Relaxed structures from a DFT study of vanadium (V, which isn't a vacancy) on Al's site in AlAs (F-43m)

They can include metastable forms and reference structures, such as a clean host or a free molecule. Learned potentials proposed many of the starting structures, and made any amorphous part.

A periodic cell (Al127As128V, charge -1, net moment 3 μB), relaxed in DD-r2SCAN (12.1% exact exchange):
256
Lattice="-11.3351 11.3351 11.3351 11.3351 -11.3351 11.3351 11.3351 11.3351 -11.3351" pbc="T T T"
As 12.738 9.89 -9.889
As 9.889 12.739 -9.889
Al 11.349 8.496 -8.495
Al 8.495 11.349 -8.495
As 7.085 7.086 -7.085
As 12.749 7.066 -7.066
As 9.913 9.914 -7.086
As 7.066 12.75 -7.066
Al 5.67 5.671 -5.671
Al 11.338 5.658 -5.658
Al 8.505 8.505 -5.67
Al 14.169 8.496 -5.669
Al 5.657 11.338 -5.658
Al 11.333 11.333 -5.68
Al 8.496 14.17 -5.669
As 7.09 4.255 -4.254
As 4.254 7.091 -4.254
As 12.752 4.242 -4.241
As 9.919 7.084 -4.25
As 7.083 9.92 -4.25
As 4.241 12.753 -4.241
Al 5.671 2.839 -2.839
Al 11.334 2.829 -2.828
Al 17.012 2.825 -2.824
Al 2.839 5.671 -2.839
Al 8.505 5.67 -2.834
Al 14.171 5.664 -2.831
Al 5.67 8.505 -2.834
Al 11.337 8.502 -2.837
Al 2.828 11.335 -2.828
Al 8.502 11.338 -2.837
Al 5.663 14.171 -2.831
Al 2.824 17.013 -2.824
As 1.538 1.539 -1.538
As 7.08 1.417 -1.417
As 12.754 1.415 -1.414
As 18.429 1.414 -1.414
As 9.917 4.25 -1.415
As 15.587 4.248 -1.416
As 4.285 4.285 -1.421
As 1.416 7.081 -1.417
As 7.098 7.099 -1.418
As 12.751 7.084 -1.417
As 4.249 9.918 -1.415
As 9.922 9.923 -1.419
As 1.414 12.754 -1.414
As 7.083 12.752 -1.417
As 4.248 15.588 -1.416
As 1.413 18.43 -1.414
V 0.084 0.084 -0.084
Al 5.654 0.002 -0.001
Al 11.333 0.001 -0.001
Al 17.015 -0.002 0.002
Al 8.496 2.833 0
Al 14.172 2.833 0.003
Al 19.846 2.817 0.035
Al 2.863 2.863 -0.019
Al 0.001 5.655 -0.001
Al 5.686 5.687 0
Al 11.335 5.668 0.001
Al 2.833 8.497 0
Al 8.509 8.51 0.002
Al 0 11.334 -0.001
Al 5.667 11.335 0.001
Al 2.832 14.173 0.003
Al -0.002 17.015 0.002
Al 2.817 19.847 0.035
As 7.078 -1.416 1.417
As 12.753 -1.412 1.413
As 18.42 -1.421 1.421
As 4.238 1.414 1.417
As 9.915 1.415 1.416
As 15.589 1.417 1.417
As 1.413 4.239 1.417
As 7.083 4.25 1.419
As 12.752 4.25 1.418
As -1.417 7.079 1.417
As 4.25 7.083 1.419
As 9.918 7.085 1.42
As 15.581 7.087 1.417
As 1.415 9.916 1.416
As 7.084 9.919 1.42
As -1.413 12.754 1.413
As 4.249 12.752 1.418
As 1.416 15.59 1.417
As 7.086 15.582 1.417
As -1.422 18.421 1.421
Al 5.663 -2.837 2.837
Al 11.333 -2.825 2.825
Al 17.005 -2.83 2.83
Al 2.817 -0.035 2.824
Al 8.495 -0.001 2.833
Al 14.172 0.002 2.833
Al -0.035 2.817 2.824
Al 5.657 2.826 2.828
Al 11.334 2.831 2.832
Al 17.004 2.835 2.839
Al -2.837 5.664 2.837
Al 2.825 5.658 2.828
Al 8.499 5.665 2.835
Al 14.167 5.669 2.837
Al -0.002 8.496 2.833
Al 5.665 8.5 2.835
Al 11.333 8.502 2.84
Al -2.826 11.334 2.825
Al 2.831 11.334 2.832
Al 8.502 11.334 2.84
Al 0.002 14.172 2.833
Al 5.669 14.167 2.837
Al -2.83 17.006 2.83
Al 2.834 17.005 2.839
As 12.752 -4.236 4.236
As 1.413 1.414 4.241
As 4.247 4.247 4.249
As 9.918 4.246 4.248
As 4.246 9.918 4.248
As -4.237 12.753 4.236
As 7.085 -4.252 4.253
As 4.257 -1.417 4.26
As 9.915 -1.416 4.25
As 15.585 -1.416 4.251
As 7.081 1.417 4.25
As 12.751 1.417 4.251
As -1.418 4.258 4.26
As 15.582 4.252 4.254
As -4.253 7.085 4.253
As 1.416 7.082 4.25
As 7.082 7.083 4.25
As 12.751 7.085 4.254
As -1.417 9.916 4.25
As 9.918 9.919 4.257
As 1.416 12.752 4.251
As 7.084 12.752 4.254
As -1.416 15.585 4.251
As 4.252 15.583 4.254
Al 11.335 -5.648 5.648
Al -5.649 11.336 5.648
Al 5.67 -5.672 5.672
Al 8.5 -2.835 5.67
Al 14.169 -2.83 5.665
Al 5.668 -0.003 5.671
Al 11.333 0 5.668
Al 2.824 2.825 5.658
Al 8.498 2.832 5.666
Al 14.166 2.836 5.671
Al -5.672 5.671 5.672
Al -0.004 5.669 5.671
Al 5.663 5.663 5.665
Al 11.331 5.665 5.667
Al -2.836 8.501 5.67
Al 2.831 8.498 5.666
Al 8.498 8.499 5.672
Al -0.001 11.334 5.668
Al 5.664 11.332 5.667
Al -2.831 14.169 5.665
Al 2.836 14.166 5.671
As 7.086 -7.088 7.088
As 12.755 -7.05 7.05
As 4.252 -4.253 7.088
As 9.915 -4.252 7.085
As 1.416 -1.417 7.081
As 7.086 -1.417 7.089
As 12.749 -1.417 7.086
As -1.418 1.417 7.081
As 4.248 1.416 7.082
As 9.917 1.417 7.085
As 1.416 4.248 7.082
As 7.081 4.248 7.083
As -4.254 4.252 7.088
As 12.751 4.253 7.087
As -7.089 7.087 7.088
As -1.417 7.087 7.089
As 4.247 7.082 7.083
As 9.917 7.076 7.077
As -4.252 9.916 7.085
As 1.417 9.918 7.085
As 7.075 9.918 7.077
As 12.748 9.918 7.096
As 9.918 12.749 7.096
As -7.05 12.756 7.05
As -1.418 12.75 7.086
As 4.252 12.751 7.087
Al 11.354 -8.472 8.472
Al 8.507 -5.677 8.509
Al 5.669 -2.837 8.503
Al 11.335 -2.838 8.502
Al 2.832 -0.002 8.498
Al 8.502 -0.001 8.504
Al -0.003 2.832 8.498
Al 5.663 2.831 8.499
Al 11.332 2.838 8.503
Al -2.837 5.669 8.503
Al 2.831 5.664 8.499
Al 8.496 5.67 8.5
Al -5.678 8.508 8.509
Al -0.001 8.503 8.504
Al 5.669 8.496 8.5
Al 11.3 8.512 8.518
Al -2.839 11.335 8.502
Al 2.837 11.333 8.503
Al 8.511 11.301 8.518
Al -8.472 11.354 8.472
As 9.918 -7.096 9.922
As 7.084 -4.253 9.919
As 4.249 -1.417 9.918
As 9.918 -1.419 9.92
As 1.414 1.415 9.916
As 7.083 1.417 9.919
As 4.241 4.242 9.918
As -1.418 4.25 9.918
As 9.917 4.255 9.919
As -4.254 7.085 9.919
As 1.416 7.084 9.919
As 7.066 7.066 9.92
As -7.097 9.918 9.921
As -1.42 9.919 9.92
As 4.254 9.918 9.919
As 9.889 9.89 9.932
Al 5.664 -5.666 11.338
Al 2.831 -2.832 11.336
Al 8.502 -2.839 11.337
Al 0 0.001 11.336
Al 5.667 -0.001 11.335
Al -2.833 2.831 11.336
Al 2.828 2.829 11.335
Al 8.502 2.837 11.333
Al -5.667 5.665 11.338
Al -0.002 5.668 11.335
Al 5.657 5.658 11.332
Al -2.84 8.502 11.337
Al 2.837 8.502 11.333
Al 8.495 8.496 11.321
As 7.075 -7.077 12.753
As 1.415 -1.416 12.755
As 7.084 -1.419 12.751
As -1.417 1.415 12.755
As 4.249 1.415 12.753
As 1.414 4.25 12.753
As 7.083 4.25 12.751
As -7.078 7.076 12.753
As -1.42 7.085 12.751
As 4.249 7.084 12.751
Al 5.665 -2.834 14.17
Al 2.833 0 14.173
Al -0.001 2.833 14.173
Al 5.67 2.834 14.165
Al -2.835 5.665 14.17
Al 2.834 5.67 14.165
As 4.25 -1.419 15.587
As 1.416 1.417 15.589
As -1.42 4.25 15.587
As 4.254 4.255 15.579
Al 2.825 -2.828 17.013
Al 0.001 0.002 17.016
Al -2.828 2.826 17.013
Al 2.839 2.839 16.999

A periodic cell (Al127As128V, net moment 2 μB), relaxed in r2SCAN:
256
Lattice="-11.3575 11.3575 11.3575 11.3575 -11.3575 11.3575 11.3575 11.3575 -11.3575" pbc="T T T"
Al 11.357 8.518 -8.518
Al 8.517 11.357 -8.518
As 7.099 7.097 -7.098
As 12.776 7.098 -7.098
As 9.937 9.938 -7.098
As 7.098 12.777 -7.098
Al 5.678 5.679 -5.679
Al 11.357 5.679 -5.678
Al 8.518 8.518 -5.679
Al 5.679 11.357 -5.678
As 7.097 4.26 -4.26
As 12.777 4.259 -4.259
As 4.259 7.098 -4.259
As 9.937 7.099 -4.26
As 7.098 9.938 -4.259
As 4.263 12.777 -4.254
Al 5.675 2.841 -2.842
Al 11.357 2.839 -2.839
Al 2.838 5.679 -2.839
Al 8.517 5.679 -2.84
Al 14.196 5.679 -2.84
Al 5.678 8.518 -2.839
Al 11.356 8.521 -2.842
Al 2.839 11.357 -2.838
Al 8.518 11.358 -2.839
Al 5.681 14.198 -2.836
Al 2.839 17.037 -2.838
As 1.419 1.42 -1.419
As 12.777 1.419 -1.421
As 18.456 1.419 -1.42
As 4.258 4.259 -1.42
As 9.937 4.26 -1.421
As 15.621 4.26 -1.424
As 1.419 7.097 -1.418
As 7.098 7.098 -1.419
As 12.777 7.103 -1.424
As 4.259 9.938 -1.419
As 9.937 9.938 -1.42
As 1.419 12.777 -1.419
As 7.099 12.777 -1.418
As 4.259 15.617 -1.419
As 1.42 18.456 -1.419
Al 0 0.001 0.001
Al 5.677 0 0
Al 17.037 0 0
Al 2.839 2.839 0
Al 8.512 2.84 -0.005
Al 14.202 2.839 -0.005
Al -0.001 5.678 0.001
Al 5.677 5.679 0
Al 11.357 5.684 -0.005
Al 2.838 8.518 0
Al 8.517 8.519 0
Al -0.001 11.357 0
Al 5.678 11.358 0
Al 2.839 14.197 0
Al 0 17.036 0
As 1.419 -1.419 1.42
As 12.777 -1.421 1.419
As 18.456 -1.42 1.42
As -1.42 1.42 1.42
As 4.258 1.42 1.42
As 9.929 1.411 1.411
As 15.617 1.419 1.419
As 1.419 4.259 1.42
As 7.096 4.26 1.419
As 12.785 4.268 1.411
As -1.42 7.098 1.42
As 4.258 7.099 1.419
As 9.937 7.1 1.419
As 1.419 9.938 1.42
As 7.097 9.939 1.42
As -1.42 12.778 1.42
As 4.258 12.777 1.42
As 1.419 15.616 1.42
As -1.42 18.456 1.42
As 4.257 18.455 1.42
Al 5.676 -2.842 2.841
Al 11.357 -2.839 2.84
Al 2.839 0 2.84
Al 8.512 -0.005 2.84
Al 14.202 -0.005 2.839
Al -0.001 2.839 2.84
Al 5.678 2.839 2.84
V 11.357 2.84 2.839
Al 17.036 2.839 2.84
Al -2.84 5.679 2.84
Al 2.839 5.679 2.84
Al 8.512 5.684 2.839
Al 14.202 5.684 2.84
Al -0.001 8.518 2.84
Al 5.675 8.521 2.838
Al 11.357 8.518 2.84
Al -2.839 11.358 2.84
Al 2.838 11.358 2.839
Al 8.517 11.357 2.84
Al -0.001 14.197 2.84
Al 5.678 14.197 2.84
Al -2.839 17.035 2.839
Al 2.838 17.035 2.84
As 7.098 -4.26 4.26
As 12.777 -4.259 4.259
As 4.258 -1.42 4.26
As 9.937 -1.421 4.26
As 15.62 -1.424 4.26
As 1.419 1.42 4.259
As 7.096 1.419 4.26
As 12.785 1.411 4.268
As -1.42 4.259 4.259
As 4.258 4.259 4.259
As 9.929 4.268 4.268
As 15.617 4.26 4.26
As -4.259 7.099 4.26
As 1.419 7.098 4.259
As 7.093 7.103 4.26
As 12.777 7.1 4.26
As -1.42 9.938 4.259
As 4.257 9.939 4.259
As 9.937 9.938 4.259
As -4.259 12.777 4.259
As 1.419 12.778 4.259
As 7.098 12.777 4.259
As -1.42 15.616 4.259
As 4.258 15.616 4.259
Al 5.678 -5.679 5.679
Al 11.357 -5.679 5.679
Al 2.838 -2.84 5.679
Al 8.517 -2.84 5.679
Al 14.196 -2.84 5.679
Al -0.001 0.001 5.678
Al 5.677 0 5.679
Al 11.357 -0.005 5.684
Al -2.84 2.839 5.679
Al 2.839 2.839 5.679
Al 8.512 2.839 5.684
Al 14.202 2.84 5.684
Al -5.678 5.679 5.679
Al 0 5.678 5.678
Al 5.677 5.679 5.679
Al 11.357 5.684 5.684
Al -2.839 8.518 5.679
Al 2.839 8.518 5.678
Al 8.517 8.519 5.679
Al -5.679 11.358 5.679
Al 0 11.357 5.679
Al 5.678 11.357 5.678
Al -2.84 14.197 5.679
Al 2.839 14.197 5.679
As 7.099 -7.099 7.097
As 12.776 -7.098 7.098
As 4.259 -4.259 7.098
As 9.937 -4.26 7.099
As 1.419 -1.418 7.097
As 7.098 -1.42 7.099
As 12.777 -1.424 7.103
As -1.42 1.42 7.099
As 4.258 1.419 7.099
As 9.937 1.419 7.1
As -4.259 4.259 7.099
As 1.419 4.259 7.099
As 7.093 4.26 7.103
As 12.777 4.26 7.1
As -7.099 7.098 7.099
As -1.42 7.097 7.097
As 4.258 7.099 7.099
As 9.937 7.103 7.103
As -4.26 9.938 7.098
As 1.42 9.937 7.098
As 7.098 9.938 7.099
As -1.42 12.777 7.098
As 4.259 12.777 7.098
Al 11.357 -8.518 8.518
Al 8.518 -5.679 8.519
Al 5.678 -2.839 8.518
Al 11.356 -2.842 8.521
Al 2.838 0 8.519
Al 8.517 0 8.519
Al -0.001 2.839 8.518
Al 5.676 2.838 8.521
Al 11.357 2.839 8.518
Al -2.839 5.679 8.519
Al 2.839 5.678 8.518
Al 8.517 5.679 8.519
Al -5.68 8.518 8.518
Al 0.001 8.515 8.516
Al 5.678 8.518 8.519
Al 11.358 8.521 8.521
Al -8.519 11.358 8.519
Al -2.84 11.357 8.517
Al 2.839 11.357 8.517
Al 8.518 11.357 8.518
Al 5.681 14.195 8.516
As 9.937 -7.099 9.938
As 7.098 -4.259 9.938
As 4.259 -1.419 9.938
As 9.937 -1.42 9.939
As 1.419 1.42 9.938
As 7.098 1.419 9.939
As -1.42 4.259 9.938
As 4.257 4.259 9.939
As 9.937 4.259 9.938
As -4.26 7.098 9.938
As 1.42 7.098 9.938
As 7.098 7.099 9.938
As -7.099 9.938 9.938
As -1.421 9.933 9.933
As 4.258 9.938 9.938
As 9.937 9.939 9.939
As -4.264 12.777 9.933
Al 8.518 -8.518 11.358
Al 5.679 -5.679 11.358
Al 2.839 -2.839 11.358
Al 8.518 -2.84 11.358
Al -0.001 0 11.358
Al 5.678 0 11.358
Al -2.839 2.84 11.359
Al 2.838 2.839 11.359
Al 8.517 2.839 11.358
Al -5.679 5.679 11.358
Al 0 5.679 11.358
Al 5.678 5.678 11.358
Al -8.519 8.518 11.358
Al -2.84 8.517 11.358
Al 2.839 8.517 11.357
Al 8.518 8.518 11.358
Al 0 11.352 11.352
As 7.098 -7.099 12.778
As 4.263 -4.255 12.777
As 1.419 -1.42 12.778
As 7.099 -1.418 12.777
As -1.42 1.419 12.778
As 4.258 1.42 12.778
As -4.259 4.259 12.778
As 1.419 4.259 12.778
As 7.098 4.259 12.777
As -1.42 7.098 12.777
As 4.259 7.098 12.777
As -4.264 9.933 12.777
Al 5.681 -2.837 14.199
Al 2.839 0 14.197
Al -0.001 2.839 14.197
Al 5.678 2.839 14.197
Al -2.84 5.679 14.197
Al 2.839 5.679 14.197
Al 5.681 8.516 14.196
As 4.259 -1.419 15.617
As 1.419 1.419 15.616
As -1.42 4.259 15.616
As 4.258 4.259 15.616
Al 2.839 -2.838 17.037
Al -0.001 0 17.037
Al -2.839 2.839 17.036
Al 2.838 2.84 17.036
As 1.42 -1.419 18.457
As -1.42 1.42 18.456
As 4.257 1.42 18.455

A periodic cell (Al127As128V, charge -1, net moment 3 μB), relaxed in r2SCAN:
256
Lattice="-11.3575 11.3575 11.3575 11.3575 -11.3575 11.3575 11.3575 11.3575 -11.3575" pbc="T T T"
As 12.752 9.919 -9.919
As 9.919 12.753 -9.919
Al 11.37 8.515 -8.514
Al 8.514 11.371 -8.514
As 7.099 7.1 -7.1
As 12.774 7.082 -7.082
As 9.933 9.934 -7.1
As 7.081 12.775 -7.082
Al 5.682 5.682 -5.682
Al 11.361 5.67 -5.67
Al 8.522 8.522 -5.682
Al 14.197 8.513 -5.681
Al 5.669 11.361 -5.67
Al 11.355 11.356 -5.691
Al 8.513 14.198 -5.681
As 7.104 4.263 -4.262
As 12.777 4.25 -4.25
As 4.262 7.105 -4.262
As 9.939 7.098 -4.258
As 7.097 9.939 -4.258
As 4.25 12.778 -4.25
Al 5.681 2.845 -2.845
Al 11.357 2.834 -2.834
Al 17.046 2.83 -2.83
Al 2.844 5.682 -2.845
Al 8.521 5.682 -2.84
Al 14.199 5.675 -2.837
Al 5.681 8.522 -2.84
Al 11.359 8.519 -2.843
Al 2.834 11.358 -2.834
Al 8.518 11.36 -2.843
Al 5.675 14.199 -2.837
Al 2.83 17.046 -2.83
As 1.528 1.529 -1.529
As 7.095 1.42 -1.42
As 12.779 1.417 -1.417
As 18.466 1.417 -1.417
As 4.29 4.291 -1.423
As 9.937 4.258 -1.417
As 15.618 4.257 -1.419
As 1.419 7.095 -1.42
As 7.111 7.112 -1.42
As 12.777 7.098 -1.419
As 4.257 9.937 -1.418
As 9.941 9.942 -1.421
As 1.417 12.779 -1.417
As 7.097 12.777 -1.419
As 4.256 15.619 -1.419
As 1.416 18.467 -1.417
V 0.082 0.083 -0.083
Al 5.666 0.002 -0.001
Al 11.356 0.001 0
Al 17.048 -0.002 0.002
Al 8.513 2.839 0
Al 14.2 2.838 0.003
Al 19.889 2.82 0.033
Al 2.865 2.866 -0.018
Al 0.001 5.666 -0.001
Al 5.696 5.697 0
Al 11.357 5.679 0.001
Al 17.034 5.678 0.004
Al 2.838 8.514 0
Al 8.525 8.526 0.002
Al 0 11.357 0
Al 5.678 11.358 0.001
Al 2.837 14.201 0.003
Al -0.003 17.049 0.002
Al 5.678 17.035 0.004
Al 2.82 19.89 0.033
As 7.092 -1.419 1.419
As 12.778 -1.415 1.416
As 18.457 -1.423 1.424
As 4.247 1.417 1.419
As 9.935 1.419 1.42
As 15.62 1.42 1.42
As 1.417 4.248 1.419
As 7.097 4.259 1.422
As 12.777 4.258 1.421
As -1.42 7.093 1.419
As 4.258 7.097 1.422
As 9.938 7.099 1.422
As 15.613 7.1 1.42
As 1.418 9.935 1.42
As 7.098 9.939 1.422
As -1.416 12.779 1.416
As 4.258 12.778 1.421
As 1.419 15.621 1.42
As 7.099 15.613 1.42
As -1.424 18.458 1.424
Al 5.673 -2.842 2.842
Al 11.355 -2.831 2.832
Al 17.039 -2.835 2.836
Al 2.82 -0.032 2.826
Al 8.512 -0.001 2.839
Al 14.2 0.002 2.839
Al -0.033 2.82 2.826
Al 5.669 2.832 2.833
Al 11.356 2.837 2.839
Al 17.038 2.84 2.845
Al -2.842 5.674 2.842
Al 2.831 5.669 2.833
Al 8.516 5.677 2.841
Al 14.195 5.68 2.843
Al -0.002 8.513 2.839
Al 5.676 8.517 2.841
Al 11.356 8.519 2.845
Al -2.832 11.356 2.832
Al 2.837 11.357 2.839
Al 8.519 11.356 2.845
Al 0.002 14.2 2.839
Al 5.68 14.195 2.843
Al -2.836 17.04 2.836
Al 2.839 17.039 2.845
As 12.777 -4.246 4.246
As 1.416 1.417 4.249
As -4.246 12.778 4.246
As 7.098 -4.26 4.261
As 4.263 -1.42 4.265
As 9.935 -1.419 4.259
As 15.616 -1.418 4.26
As 7.095 1.42 4.259
As 12.777 1.42 4.26
As -1.42 4.263 4.265
As 4.255 4.256 4.257
As 9.937 4.256 4.258
As 15.614 4.261 4.262
As -4.261 7.099 4.261
As 1.419 7.096 4.259
As 7.096 7.097 4.259
As 12.776 7.099 4.262
As -1.42 9.935 4.259
As 4.255 9.938 4.258
As 9.938 9.939 4.265
As 1.419 12.777 4.26
As 7.099 12.777 4.262
As -1.419 15.616 4.26
As 4.26 15.614 4.262
Al 5.681 -5.683 5.683
Al 11.358 -5.661 5.661
Al 8.516 -2.841 5.681
Al 14.197 -2.836 5.676
Al 5.678 -0.003 5.68
Al 11.356 0 5.679
Al 2.83 2.83 5.669
Al 8.514 2.838 5.678
Al 14.194 2.842 5.682
Al -5.683 5.682 5.683
Al -0.004 5.678 5.68
Al 5.674 5.675 5.676
Al 11.354 5.678 5.68
Al -2.841 8.517 5.681
Al 2.837 8.515 5.678
Al 8.515 8.516 5.684
Al -5.661 11.358 5.661
Al -0.001 11.356 5.679
Al 5.677 11.354 5.68
Al -2.836 14.198 5.676
Al 2.841 14.195 5.682
As 7.1 -7.102 7.102
As 12.78 -7.067 7.067
As 4.26 -4.261 7.101
As 9.935 -4.26 7.099
As 1.419 -1.42 7.095
As 7.099 -1.419 7.102
As 12.775 -1.42 7.1
As -1.42 1.42 7.095
As 4.256 1.419 7.096
As 9.937 1.42 7.099
As -4.262 4.261 7.101
As 1.418 4.257 7.096
As 7.096 4.257 7.097
As 12.776 4.262 7.101
As -7.102 7.1 7.102
As -1.42 7.1 7.102
As 4.256 7.096 7.097
As 9.937 7.093 7.095
As -4.261 9.936 7.099
As 1.419 9.937 7.099
As 7.092 9.938 7.095
As -7.067 12.781 7.067
As -1.421 12.775 7.1
As 4.261 12.777 7.101
Al 11.375 -8.492 8.492
Al 8.524 -5.688 8.526
Al 5.68 -2.842 8.52
Al 11.357 -2.843 8.519
Al 2.837 -0.002 8.514
Al 8.519 -0.001 8.52
Al -0.003 2.838 8.514
Al 5.675 2.837 8.516
Al 11.354 2.843 8.52
Al -2.843 5.68 8.52
Al 2.836 5.675 8.516
Al 8.513 5.681 8.518
Al -5.689 8.524 8.526
Al -0.002 8.519 8.52
Al 5.681 8.513 8.518
Al 11.325 8.532 8.537
Al 8.532 11.325 8.537
Al -8.492 11.376 8.492
Al -2.844 11.358 8.519
Al 2.843 11.355 8.52
As 9.938 -7.11 9.941
As 7.099 -4.262 9.938
As 4.258 -1.42 9.938
As 9.938 -1.422 9.939
As 1.417 1.417 9.936
As 7.097 1.42 9.938
As -1.421 4.258 9.938
As 4.25 4.25 9.937
As 9.937 4.263 9.938
As -4.263 7.099 9.938
As 1.419 7.098 9.938
As 7.082 7.082 9.94
As -7.11 9.939 9.941
As -1.423 9.938 9.939
As 4.263 9.938 9.938
As 9.919 9.92 9.963
Al 8.514 8.515 11.345
Al 2.837 -2.838 11.359
Al 8.519 -2.845 11.359
Al 0 0.001 11.359
Al 5.678 -0.001 11.358
Al -2.839 2.837 11.359
Al 2.834 2.834 11.358
Al 8.518 2.843 11.355
Al -0.002 5.679 11.358
Al 5.669 5.67 11.354
Al -2.846 8.519 11.359
Al 2.842 8.519 11.355
As 7.092 -7.094 12.777
As 1.418 -1.419 12.78
As 7.098 -1.422 12.777
As -1.42 1.419 12.78
As 4.257 1.418 12.778
As 1.417 4.258 12.778
As 7.097 4.259 12.776
As -7.095 7.093 12.777
As -1.423 7.099 12.777
As 4.258 7.098 12.776
Al 5.676 -2.84 14.198
Al 2.838 0 14.201
Al -0.001 2.839 14.201
Al 5.681 2.84 14.193
Al -2.841 5.677 14.198
Al 2.839 5.682 14.193
As 4.258 -1.422 15.618
As 1.419 1.42 15.62
As -1.422 4.259 15.618
As 4.262 4.263 15.611
Al 2.831 -2.833 17.046
Al 0.001 0.002 17.049
Al -2.834 2.832 17.046
Al 2.844 2.845 17.033
As 1.417 -1.419 18.467
As -1.42 1.417 18.467
